{"formula": "SbAsO4", "sg": "P2_1/m, #11", "case": "two-dimensional crystal, 2-layer-thick film", "xc": "PBEsol+D3(BJ)", "valence band maximum below the vacuum level [eV]": 6.22}